Task: estimate the HSE06 (partly with r²SCAN force constants) + T-matrix and Boltzmann transport result for a chlorine substitutional on phosphorus (ClP) in indium(III) phosphide (zero net charge, vacancy-interstitial-type complex with chlorine off-center, concentration 1x10^20 cm^-3) (remark: the same calculation in r2SCAN missed its lab check; rough, as an atom is too loosely held to be harmonic).
Answer: mean inverse phonon lifetime at 0.5 THz from the defect mass difference alone 6.8e-05 ns⁻¹, mean inverse phonon lifetime at 1 THz from the defect mass difference alone 0.0014 ns⁻¹, mean inverse phonon lifetime at 1.5 THz from the defect mass difference alone 0.011 ns⁻¹, mean inverse phonon lifetime at 2 THz from the defect mass difference alone 0.061 ns⁻¹ and mean inverse phonon lifetime at 3 THz from the defect mass difference alone 0.040 ns⁻¹

Q: What does r²SCAN + T-matrix and Boltzmann transport give for Cd on Si's site in zinc-blende GeSi (F-43m) (ordered model, charge -2, no free-carrier scattering, 1e20 defects/cm³) (remark: this method missed its lab check on dopants that give free carriers; the real, disordered material conducts heat much less well)?
A: The mean inverse phonon lifetime at 0.5 THz from the defect mass difference alone is 0.014 ns⁻¹, the mean inverse phonon lifetime at 1 THz from the defect mass difference alone is 0.26 ns⁻¹, the mean inverse phonon lifetime at 1.5 THz from the defect mass difference alone is 2.0 ns⁻¹, the mean inverse phonon lifetime at 2 THz from the defect mass difference alone is 14 ns⁻¹, the mean inverse phonon lifetime at 3 THz from the defect mass difference alone is 49 ns⁻¹ and the mean inverse phonon lifetime at 4 THz from the defect mass difference alone is 23 ns⁻¹.

Q: What does r²SCAN + T-matrix and Boltzmann transport give for Hf on Ga's site in ZnInGaO4 (R3m) (ordered model, charge +1, no free-carrier scattering, 1e20 defects/cm³) (remark: this method missed its lab check on dopants that give free carriers; the real, disordered material conducts heat much less well)?
A: The mean inverse phonon lifetime at 1.5 THz from the defect mass difference alone is 1.8 ns⁻¹.

Task: estimate the r²SCAN + T-matrix and Boltzmann transport result for Pb on In's site in bixbyite In2O3 (Ia-3) (C2-symmetric In site, charge +1, no free-carrier scattering, 1e20 defects/cm³) (remark: this method missed its lab check on dopants that give free carriers).
Answer: mean inverse phonon lifetime at 0.5 THz from the defect mass difference alone 0.010 ns⁻¹, mean inverse phonon lifetime at 1 THz from the defect mass difference alone 0.19 ns⁻¹, mean inverse phonon lifetime at 1.5 THz from the defect mass difference alone 1.2 ns⁻¹, mean inverse phonon lifetime at 2 THz from the defect mass difference alone 6.1 ns⁻¹, mean inverse phonon lifetime at 3 THz from the defect mass difference alone 34 ns⁻¹ and mean inverse phonon lifetime at 4 THz from the defect mass difference alone 32 ns⁻¹

Task: estimate the PBEsol (partly with r²SCAN force constants) + T-matrix and Boltzmann transport result for an arsenic substitutional on nitrogen (AsN) in indium(III) nitride (neutral charge state, defect density 1×10²⁰ cm⁻³) (remark: the same calculation in r2SCAN missed its lab check; the host's gap nearly or wholly closes in this functional).
Answer: mean inverse phonon lifetime at 0.5 THz from the defect mass difference alone 0.0061 ns⁻¹, mean inverse phonon lifetime at 1 THz from the defect mass difference alone 0.10 ns⁻¹, mean inverse phonon lifetime at 1.5 THz from the defect mass difference alone 0.60 ns⁻¹, mean inverse phonon lifetime at 2 THz from the defect mass difference alone 2.6 ns⁻¹, mean inverse phonon lifetime at 3 THz from the defect mass difference alone 7.8 ns⁻¹ and mean inverse phonon lifetime at 4 THz from the defect mass difference alone 4.7 ns⁻¹

Task: estimate the r²SCAN + T-matrix and Boltzmann transport result for a copper substitutional on carbon (CuC) in 3C-silicon carbide (neutral defect with 3 unpaired electrons, concentration 1 × 10²⁰ cm⁻³) (remark: this method missed its lab check; leaves out scattering by the defect's spin or reorientation).
Answer: mean inverse phonon lifetime at 2 THz from the defect mass difference alone 0.25 ns⁻¹, mean inverse phonon lifetime at 3 THz from the defect mass difference alone 1.6 ns⁻¹, mean inverse phonon lifetime at 4 THz from the defect mass difference alone 7.1 ns⁻¹, mean inverse phonon lifetime at 6 THz from the defect mass difference alone 110 ns⁻¹, mean inverse phonon lifetime at 8 THz from the defect mass difference alone 130 ns⁻¹ and mean inverse phonon lifetime at 12 THz from the defect mass difference alone 53 ns⁻¹

Task: estimate the r²SCAN + T-matrix and Boltzmann transport result for substitutional tantalum (TaGe) in germanium (charge state +1, off-site Ta (interstitial–vacancy-like), free-carrier scattering neglected, defect concentration 1×10²⁰ cm⁻³) (remark: this method missed its lab check on dopants that give free carriers).
Answer: mean inverse phonon lifetime at 0.5 THz from the defect mass difference alone 0.026 ns⁻¹, mean inverse phonon lifetime at 1 THz from the defect mass difference alone 0.59 ns⁻¹, mean inverse phonon lifetime at 1.5 THz from the defect mass difference alone 7.6 ns⁻¹, mean inverse phonon lifetime at 2 THz from the defect mass difference alone 55 ns⁻¹, mean inverse phonon lifetime at 3 THz from the defect mass difference alone 21 ns⁻¹ and mean inverse phonon lifetime at 4 THz from the defect mass difference alone 8.4 ns⁻¹

Q: What does PBEsol (partly with r²SCAN force constants) + T-matrix and Boltzmann transport give for Pt on Al's site in wurtzite AlN (P63mc) (charge +1, 2 unpaired electrons, no free-carrier scattering, 1e20 defects/cm³) (remark: the same calculation in r2SCAN missed its lab check on dopants that give free carriers; leaves out scattering by the defect's spin or reorientation)?
A: The mean inverse phonon lifetime at 2 THz from the defect mass difference alone is 11 ns⁻¹, the mean inverse phonon lifetime at 3 THz from the defect mass difference alone is 270 ns⁻¹, the mean inverse phonon lifetime at 4 THz from the defect mass difference alone is 380 ns⁻¹, the mean inverse phonon lifetime at 6 THz from the defect mass difference alone is 70 ns⁻¹, the mean inverse phonon lifetime at 8 THz from the defect mass difference alone is 65 ns⁻¹ and the mean inverse phonon lifetime at 12 THz from the defect mass difference alone is 73 ns⁻¹.

Task: estimate the HSE06 (partly with r²SCAN force constants) + T-matrix and Boltzmann transport result for substitutional nickel (NiC) in diamond (carbon) (1E20 defects/cc, defect charge +2, free-carrier scattering off) (remark: the same calculation in r2SCAN missed its lab check on dopants that give free carriers; from a small supercell, whose images affect the defect strongly).
Answer: mean inverse phonon lifetime at 4 THz from the defect mass difference alone 0.77 ns⁻¹, mean inverse phonon lifetime at 6 THz from the defect mass difference alone 5.8 ns⁻¹, mean inverse phonon lifetime at 8 THz from the defect mass difference alone 37 ns⁻¹, mean inverse phonon lifetime at 12 THz from the defect mass difference alone 370 ns⁻¹, mean inverse phonon lifetime at 16 THz from the defect mass difference alone 91 ns⁻¹ and mean inverse phonon lifetime at 24 THz from the defect mass difference alone 74 ns⁻¹

Q: What does r²SCAN + T-matrix and Boltzmann transport give for Au on Ga's site in beta-Ga2O3 (C2/m) (octahedral Ga site, neutral, 1e20 defects/cm³) (remark: this method missed its lab check; the longest shear waves are probably too slow)?
A: The mean inverse phonon lifetime at 1 THz from the defect mass difference alone is 0.32 ns⁻¹.

Q: What does PBEsol (partly with r²SCAN force constants) + T-matrix and Boltzmann transport give for Nb on Ga's site in wurtzite GaN (P63mc) (charge +1, 1 unpaired electron, no free-carrier scattering, 1e20 defects/cm³) (remark: the same calculation in r2SCAN missed its lab check on dopants that give free carriers; leaves out scattering by the defect's spin or reorientation; from a small supercell, whose images affect the defect strongly; sensitive to a small gap between the defect's levels)?
A: The mean inverse phonon lifetime at 1 THz from the defect mass difference alone is 0.0056 ns⁻¹, the mean inverse phonon lifetime at 1.5 THz from the defect mass difference alone is 0.031 ns⁻¹, the mean inverse phonon lifetime at 2 THz from the defect mass difference alone is 0.11 ns⁻¹, the mean inverse phonon lifetime at 3 THz from the defect mass difference alone is 0.86 ns⁻¹, the mean inverse phonon lifetime at 4 THz from the defect mass difference alone is 7.2 ns⁻¹ and the mean inverse phonon lifetime at 6 THz from the defect mass difference alone is 8.4 ns⁻¹.

Task: estimate the PBEsol (partly with r²SCAN force constants) + T-matrix and Boltzmann transport result for a tin substitutional on tellurium (SnTe) in zinc telluride (1E20 defects/cc, defect charge -2, free-carrier scattering off) (remark: the same calculation in r2SCAN missed its lab check on dopants that give free carriers; the change in the bonds probably reaches beyond the atoms calculated).
Answer: mean inverse phonon lifetime at 0.5 THz from the defect mass difference alone 0.00048 ns⁻¹, mean inverse phonon lifetime at 1 THz from the defect mass difference alone 0.013 ns⁻¹, mean inverse phonon lifetime at 1.5 THz from the defect mass difference alone 0.16 ns⁻¹ and mean inverse phonon lifetime at 2 THz from the defect mass difference alone 0.16 ns⁻¹